First-principles data

Task: estimate the MACE-MPA-0 (machine-learned potential) result for HfTi₂C₂N (P3m1) (remark: without LO-TO splitting).
Answer: highest optical phonon frequency at Γ 631 cm⁻¹

Q: What does PET-MAD-S 1.6 (machine-learned potential) give for Ag₂CdGeSe₄ (I-4) (remark: without LO-TO splitting)?
A: The highest optical phonon frequency at Γ is 251 cm⁻¹.